crystal	space group	case	method	remark	result
a free-standing (101) film of 6 cation layers cut from polar orthorhombic (Pca21) HfO2	-	polar axis c, 1×2 cell, with 1 × (O²⁻ added on the positive face and O²⁻ taken off on the negative face) per 73 Å² cell	r²SCAN+rVV10	not checked against measurements	avg. O bond length (O CN = 2, positive polar face) 1.99 angstrom; mean net Bader charge of O coordinated to 2 metal atoms at the positive polar face -1.26 e; avg. O bond length (O CN = 3, positive polar face) 2.11 angstrom; mean net Bader charge of O coordinated to 3 metal atoms at the positive polar face -1.31 e
adlayer of EtCp on Ni-terminated δ-Ni2Si(100) (axes b < a < c)	-	periodic surface cell of 1.57 square nanometres	rev-vdW-DF2	lies above a mixture of thinner and denser layers in rev-vdW-DF2	work function Φ at 3.2 nm⁻² 4.12 eV; average Bader charge per adsorbate at a coverage of 3.2 nm⁻² -0.35 e
amorphous Al2O3 with 7.2 OH per nm²	-	reaction [C2H3O2]* + MoOF4 → F* + [C2H3O2]MoOF3* at a full inhibitor layer of acetic acid (bound by AcOH + OH* → C2H3O2* + H2O; 5.4 per nm²), less one molecule per cell,, 1.11 nm² cell, gas at 10 Pa	transition-state theory on HSE06-D3(BJ)//r²SCAN+rVV10	not checked against measurements; an unconfirmed saddle; one patch of a glass that a learned potential made; the reference layer relaxed to a lower form; the slab has a lower form; with estimated vibrations	log10[k(400 °C)/s⁻¹] for the adsorbed precursor state reacting 6.5
HfCl₄ on the fluorinated β-Ga₂O₃(010) surface carrying 2.9 terminal and 8.7 bridging F atoms per nm²	-	coverage 0.73 per nm², reacted: split into HfCl3 (on F and Ga) and Cl (on Ga), 1 Hf-Cl bond opened	ωB97M-V//r²SCAN+rVV10	not checked against measurements; the surface is metastable, as it has a lower form; other products may be lower	E_ads for reactive adsorption from the gas phase (negative if exothermic) -2.51 eV
low-density amorphous structure of InGaZnO₄ at 4.75 grams per cubic centimetre	-	O atom (bonded to 1 In, 2 Ga and 1 Zn; 2.76 Å from the defect) at an O vacancy holding one H (charge -1; as H on metal; the missing O was bonded to 1 In, 1 Ga and 2 Zn; nearest metals Zn at 1.7 Å, Ga at 2.0 Å, Zn at 2.3 Å, In at 2.5 Å and Zn at 3.2 Å)	DFT-r2SCAN	such values missed their lab check; a learned potential made the glass; it may ionize in a larger cell; metals trap two of the electrons, and in HSE06 such forms are almost never as stable as charge +1; the sign means little, as η is near 1	C_Q (e²qQ/h) of ¹⁷O -2.30 MHz; ηQ 0.99
O-vacancy defect near the interface of an amorphous HfO₂ film on amorphous InGaZnO₄	-	0.1 Å into the amorphous InGaZnO4 from interface 2, total charge +1, reaction: H in the O vacancy → the vacancy + H on a nearby anion	DFT-r2SCAN	one path at one site in one model; an end point may not be fully relaxed; the products have a lower arrangement; not checked against measurements	back-reaction barrier, Eb,rev 0.27 eV; reaction energy, ΔE 1.00 eV
HCO adsorbed on CO-precovered Ru(0001) with 9.8 CO per nm²	-	periodic surface cell of 1.02 square nanometres	RPBE//rev-vdW-DF2	the same calculation in rev-vdW-DF2 missed its lab check on clean surfaces	formation energy taking CH₄(g), H₂O(g) and H₂(g) as reference states 2.40 eV
SiH₂(SiH₂)₄ + HF₂⁻ reaction in water (Si-Si cleavage at SiH₂-SiH₂, ring cluster model of a-Si)	-	associative pathway, 3 additional explicit waters, etchant concentration 1 mol/L	PBE0-D3(BJ)/SMD//B3LYP-D4	this method missed its lab check; rough, as its top isn't a saddle	effective activation Gibbs energy at 25 °C (maximum rise above the lowest preceding minimum, reactants included) 92.8 kJ mol⁻¹; log10 of the per-bond transition state theory rate in s⁻¹ at 25 °C in 1 M etchant -3.5
La-Sn compound LaSn	Cmcm, no. 63	r2SCAN-optimized geometry with lattice parameters c < a < b	HSE06 + Boltzmann transport with a constant relaxation time	the same calculation in r2SCAN missed its lab check on Hall coefficients for a constant mean free path; so anisotropic that a polycrystal's value can lie far from the mean	normal Hall coefficient at 295 K (low field along a, negative for n-type conduction) 1.17 ×10⁻¹⁰ m³/C; initial slope dρ_H/dB of the ordinary Hall resistivity for B ∥ b at 295 K (negative if electron-like) 11.0 ×10⁻¹⁰ m³/C; low-field ordinary Hall coefficient RH at 295 K for B ∥ c 6.97 ×10⁻¹⁰ m³/C; directionally averaged low-field Hall coefficient R0 at T = 295 K 6.38 ×10⁻¹⁰ m³/C
gas-phase dissociation AsH(vinyl)⁺ → As(vinyl) + H⁺	-	-	ωB97M-V//ωB97X-D3(BJ)	not checked against measurements	dissociation energy at 0 K 8.29 eV
4H-SiC(0001), with one OH on each top Si atom	-	ordered monolayer of the aminosilane C22H49NSi (O-H* + R-SiMe2(NMe2) → O-SiMe2R* + HNMe2, R = octadecyl)	optB88-vdW on rev-vdW-DF2 geometries	this kind of calculation missed its lab check; on the hexagonally stacked one of this polytype's two terraces	grafting density giving the lowest per-molecule energy (of 2.04, 2.44 and 3.05) 2.04 molecules/nm²
the gas-phase dissociation HfF2(NMe2)2 → HfF(NMe2)2 + F	-	-	PBE0-D3(BJ)//ωB97X-D3(BJ)	not checked against measurements	bond cleavage energy at 0 K 6.78 eV
gaseous In(iPr)2⁺	-	singlet, cation of: diisopropylindium	ωB97X-D3(BJ)	-	zero-point vibrational energy (ZPVE) 5.097 eV
wurtzite CdSe	-	substitutional tantalum on the cadmium site (Ta_Cd)	r²SCAN+rVV10 with HSE06 band edges	a further charge may be stable	maximum stable charge state, q_max 3 e; lowest stable charge state 0.00 e
gas-phase dissociation BH(OMe)2 → BH(OMe) + OCH3	-	-	CCSD(T)//ωB97X-D3(BJ)	not checked against measurements	bond cleavage energy at 0 K 5.85 eV
reactant complex of the gas-phase ligand exchange Ni(CH2CHCH2)Cp + Al(CH3)2Cl → NiCpCl + Al(CH2CHCH2)(CH3)2	-	calculated as a singlet	r²SCAN-D4//ωB97X-D3(BJ)	not checked against measurements; spin-contaminated	enthalpy change from the free reactants at 298 K -33.5 kJ mol⁻¹
interstitial H near the interface of nitrided SiO2 on the polar faces of 4H-SiC	-	1.2 Å into the amorphous SiO2 from interface 2, the C face, (000-1), of 4H-SiC against nitrided SiO2, bonded to 1 N at charge +1, bonded to 1 C at charge -1, Fermi level at the VBM of 4H-SiC, against H2 molecules	DFT-r2SCAN	one site in one model; probably a metastable form; not checked against measurements	defect formation energy in charge state -1 1.06 eV
amorphous phase of In-Ga-Zn-O with 2:1:1 cation stoichiometry	-	O atom (neighbours In at 2.15 Å (which has 6 O), In at 2.19 Å (6 O), In at 2.25 Å (6 O), In at 2.27 Å (6 O)), quenched, defect-free, sample ID 3, 1 eV broadening applied, energy calibrant: measured ZnO peak	LAK with a full core hole on r²SCAN geometries	such values missed their lab check; a learned potential made the glass	O K-edge onset energy (σ = 0.25 Mb) 531.37 eV; centroid energy of the O K-edge absorption spectrum between 528 and 548 eV 538.24 eV; O K-edge XAS peak position (1st of 3 peaks) 533.4 eV; O K-edge absorption peak energy (2nd of 3 peaks) 538.6 eV; O K-edge absorption peak energy (3rd of 3 peaks) 546.8 eV
ionizing collision of an electron with a free Rh(O)H molecule producing RhH + O⁺ + 2e	-	-	B2GP-PLYP-D3(BJ)//ωB97X-D3(BJ)	not checked against measurements	0 K thermochemical threshold energy 17.63 eV
ligand redistribution Ga(C₂H₅)₃(g) + Si₂H₆(g) → GaH(C₂H₅)₂(g) + CH₃CH₂SiH₂SiH₃(g)	-	-	transition-state theory with Eckart tunneling on r²SCAN-D4//ωB97X-D3(BJ)	not checked against measurements	log10 rate constant (cm3 molecule-1 s-1, 100 °C, high-P limit) -28.7; log10 rate constant (cm3 molecule-1 s-1, 200 °C, high-P limit) -25.8; log10 rate constant (cm3 molecule-1 s-1, 300 °C, high-P limit) -23.9; log10 rate constant (cm3 molecule-1 s-1, 400 °C, high-P limit) -22.6
clean Cu(111)	-	(diisopropylamino)silane adsorbed on a full inhibitor layer of aniline (bound by aniline → C6H6N* + ½ H2; 5.4 per nm²), less one molecule per cell,, 1.48 nm² periodic slab model	r²SCAN+rVV10	-	shortest H···H distance between the molecule and an inhibitor 2.11 angstrom; vertical distance of the precursor's Si above the undisturbed layer's highest heavy atom 5.6 angstrom; total Bader charge of the adsorbed molecule -0.01 e
aqueous oxidation of the Si-H bond of SiH(SiH3)2-H (a cluster model of silicon) by H2O2 with F⁻	-	3 more explicit waters, c(etchant) = 1 mol/L, etchant preassembled, oxidation in multiple steps	ωB97M-V/SMD//B3LYP-D4	this method missed its lab check	ΔG of the reactant complex vs. separated reactants (25 °C) 22.9 kJ mol⁻¹; Gibbs free energy change at 25 °C from the separated reactants to transition state 1 (Si-F bond-forming step) 61.2 kJ mol⁻¹; ΔG(INT) vs. separated reactants (adduct, 25 °C) 52.3 kJ mol⁻¹; G_rel of TS2 (H–O formation + Si–H scission + O–O scission + H transfer, 25 °C, zero at isolated reactants) 125.5 kJ mol⁻¹; Gibbs free energy of the product complex relative to the separated reactants at 25 °C -387.0 kJ mol⁻¹
clean Mo(110)	-	O atom (bonded to H and C, and to Mo of the surface) of intact adsorbed EtCOOH, adsorbate coverage of 0.89 per nm²	r²SCAN on r²SCAN+rVV10 geometries	-	Bader effective charge of oxygen in the ground state -1.23 e; Bader charge of O with the core hole (hole charge included) -0.83 e; Bader electrons gained by the adsorbate upon core-hole creation (overestimates the charge transfer) 0.56
NiAl(110) (CsCl structure type) covered by a thin melt-quenched SiOCH overlayer	-	layer coverage 61 nm⁻², mean over 2 configurations, surface supercell area 93 Å²	r²SCAN + Boltzmann transport	this method missed its lab check on pure metals; a learned potential made the layer	non-specularity 1 − p of electron scattering (0 if specular) 0.897; surface-scattering contribution to the resistivity–thickness product per surface, thick-film limit, averaged over current directions 12.42 μΩ cm nm; Δρ·d per surface, thick-film limit, I ∥ [001] 8.68 μΩ cm nm; Δρ·d per surface, thick-film limit, I ∥ [11̄0] 16.18 μΩ cm nm